DFT results

## amorphous SiO2 with 4.1 Si-CH3 per nm², C atom (in a molecule with no bond to the surface; bonded to H and 2 C; one of 4 alike) of intact adsorbed benzotriazole, coverage 0.69 per nm²
PBEsol ΔSCF on r2SCAN+rVV10 geometries results
remark: its lab check passed, but had no case like this; one small patch, and a learned potential made the glass
C 1s XPS peak position on a binding-energy scale zeroed at the adsorbate-free surface's vacuum level and calibrated with one measured line: 289.32 eV